Crystal, Space group, Case, Functional, Remark, Step-edge dipole p_step per unit cell along the step (positive if the work function drops) [D]
titanium(III) nitride, "Fm-3m, No. 225", "[11-2]-oriented open step on the nitrogen-terminated (111) face, unreconstructed one-layer steps separated by 13.4 Å terraces on vicinal (7 11 9), minimum-energy edge termination in PBEsol with chemical potentials halfway between their limits, edge atom with fewest neighbors is N with 3, 1 fewer N per repeat length than bulk and terraces account for", RPBE on rescaled PBEsol geometries, such dipoles came out smaller than the few measured ones, 2.585
cobalt metal, "Fm-3m, No. 225", "type A step (close-packed edge, {100}-type riser) between (111) terraces, no reconstruction, monolayer-high, from the (335) vicinal surface with 7.8 Å wide terraces", LDA on rescaled PBEsol geometries, such dipoles came out smaller than the few measured ones, 0.192